Computed values

ωB97X-D3(BJ) gives gaseous Mg(NEtMe)2⁺ (doublet, cation of: bis(ethylmethylamido)magnesium) a Hirshfeld charge on Mg of 0.65 e, a least positive Hirshfeld charge on one ethylmethylamido ligand of -0.13 e, a most positive Hirshfeld charge on one ethylmethylamido ligand of 0.48 e, an unpaired spin population on magnesium from Hirshfeld analysis of 0.03, a lowest Hirshfeld spin population on one ethylmethylamido ligand of 0.02 and a highest Hirshfeld spin population on one ethylmethylamido ligand of 0.96.